Simulation summary

compound & symmetry & method & remark & top zone-centre optical mode [1/cm] \\
\hline
AuMg$_5$ & P$\bar{6}$2m & DFT (r2SCAN) & without LO-TO splitting & 302 \\